First-principles data

Q: What does RPBE give for Zr segregated at the Σ3 (112)[11̄0] symmetric tilt grain boundary in fcc Rh (one solute atom per 0.71 nm²) (remark: the same calculation in r2SCAN missed its lab check)?
A: The E_seg,min (from a bulk Rh substitutional site, negative if bound) is -0.34 eV.